Simulation summary

Compound; Case; Functional; Remark; log₁₀ of the reaction probability per gas-surface collision at 300 °C, without blocking by the layer
the reaction MoO2I2* → MoO2I* + I* on Mo(110) precovered with 10.7 O per nm²; 1.12 nm² cell; harmonic transition-state theory on rev-vdW-DF2; "this method missed its lab check on clean surfaces' barriers; the layer has a lower arrangement that the search missed; the barrier may be far too high, as the path may not begin at the reactant's lowest pose; the layer rearranges into a higher form than its reference, and a lower one may exist; no saddle was found on the path"; 0.0
reaction Ru(EtCp)2* → Ru(EtCp)* + (EtCp)* on Ru(0001) precovered with 5.0 O per nm²; periodic surface cell of 1.59 square nanometres; harmonic transition-state theory on RPBE//rev-vdW-DF2; "a lower path, on which other bonds change too, may exist; the path may rise further; any barrier to entering the layer is left out; only an estimate, as no saddle converged; may be too fast, as any rise to the separated fragments isn't counted"; -28.9